DFT results

We ran r²SCAN with HSE06 band edges on Tm_Ba in Ba3As2P4O16 (C2/c, #15) (Wyckoff 4e, fractional coordinates (0, 0.03, 0.25), defect formation energy minimized over allowed chemical potentials) and found that its midgap formation energy is 1.21 eV.

When F on S's site in RhSbS3 (Pnma) (site 4c at 0.17 0.25 0.49, in the growth that favours it most) is calculated with r²SCAN with HSE06 band edges, the midgap formation energy is 1.24 eV.

We ran r²SCAN+rVV10 with HSE06 band edges on Mo_W in 2H-WTe2 (in the growth regime where the defect forms most readily) (remark: further charges may be stable) and found that its midgap formation energy is 0.01 eV.

We ran r²SCAN with HSE06 band edges on P on In's site in luzonite-type InGa3P4 (P-43m) (in the growth that favours it most) and found that its midgap formation energy is 1.62 eV.

When Fe on Cu's site in CuAlTeSe (Cc) (in the growth that favours it most) is calculated with r²SCAN with HSE06 band edges, the midgap formation energy is 0.91 eV.

When Mn_Sc in ScWN3 (R3c, #161) (at the chemical potentials of the host's decomposition phases) is calculated with r²SCAN with HSE06 band edges, the midgap formation energy is 0.20 eV.

When Vac_Li in α-Li5AlO4 (8c position, (x, y, z) = (0.14, 0.1, 0.39), growth chemical potentials minimizing the defect's E_form) is calculated with r²SCAN with HSE06 band edges (remark: further charges may be stable), the midgap formation energy is 0.32 eV.

We ran r²SCAN with HSE06 band edges on H_i in ZnAl2GeN4 (I-42m, #121) (in the growth regime where the defect forms most readily) and found that its midgap formation energy is 1.63 eV.

We ran r²SCAN with HSE06 band edges on Vac_Se in Sc4SeS5 (C2/m, #12) (in the growth regime where the defect forms most readily) (remark: further charges may be stable) and found that its midgap formation energy is 1.13 eV.

When Vac_O in Ba3(BO3)As (P63/mmc, #194) (in the growth regime where the defect forms most readily) is calculated with r²SCAN with HSE06 band edges (remark: further charges may be stable), the midgap formation energy is 1.17 eV.

We ran r²SCAN+rVV10 with HSE06 band edges on Br_S in TiS3 (P21/m, #11) (Wyckoff 2e, fractional coordinates (0.74, 0.25, 0.45), defect formation energy minimized over allowed chemical potentials) (remark: further charges may be stable) and found that its midgap formation energy is 1.29 eV.

When Al_Be in CdBeTe2 (I-42d, #122) (in the growth regime where the defect forms most readily) is calculated with r²SCAN+rVV10 with HSE06 band edges, the midgap formation energy is 0.43 eV.

We ran r²SCAN+rVV10 with HSE06 band edges on Cl_S in HfS2 (P63/mmc, #194) (in the growth regime where the defect forms most readily) and found that its midgap formation energy is -0.35 eV.

When Eu on In's site in In3GaP4 (P-43m) (in the growth that favours it most) is calculated with r²SCAN with HSE06 band edges, the midgap formation energy is 2.08 eV.

When La_Hg in Rb2Hg2SnTe4 (C2/m, #12) (in the growth regime where the defect forms most readily) is calculated with r²SCAN+rVV10 with HSE06 band edges, the midgap formation energy is 0.75 eV.

We ran r²SCAN+rVV10 with HSE06 band edges on Er_Hg in Cu2HgGeTe2Se2 (C2, #5) (in the growth regime where the defect forms most readily) and found that its midgap formation energy is 1.70 eV.